First-principles data

Calculations on orthorhombic AuCsTe in Pmma, #51 with G0W0 with spin-orbit coupling yield a calculated band-gap energy of 2.27 eV.